ordered Hf0.75Ti0.25P (space group P3m1) (under 7.5 GPa) was studied in MACE-MPA-0 (machine-learned potential), where its average volume per atom equals 16.4 Å³ per atom. α-CdSO4 (space group Pmn2_1) was studied in PBEsol, where its incompressibility equals 61 GPa.